When Cl solute at the (10-12)[1-210] symmetrical tilt grain boundary in hcp Ru (preferred segregation site, areal solute density 1/0.69 nm⁻²) is calculated with DFT (r2SCAN), the shortest Cl-Ru distance from the solute is 2.28 Å, the Bader charge of the Cl solute is -0.54 e and the volume of the Voronoi polyhedron around the Cl solute is 13.2 Å^3.

We ran DFT (r2SCAN) on Cl substituting for Al at the metastable form of the coincidence interface of RuAl(110) with O-terminated α-quartz SiO2(0001) (energetically preferred site, 1.26 nm² of interface per solute atom, 10:6 surface cells matched at 0°, mismatch strain of 1.1% and -1% taken up by SiO2) (remark: an idealized interface, with no sites tried inside the SiO2; the partner has distorted; the clean interface may be only metastable; may not be fully relaxed; the host has moments that may be an artifact; the interface was relaxed in a higher electronic state) and found that its shortest Cl-Ru distance from the solute is 2.38 Å, its shortest Cl-Al distance from the solute is 2.92 Å, its shortest Cl-O distance from the solute is 3.05 Å, its shortest Cl-Si distance from the solute is 3.25 Å, its Bader charge of the Cl solute is -0.55 e and its volume of the Voronoi polyhedron around the Cl solute is 19.1 Å^3.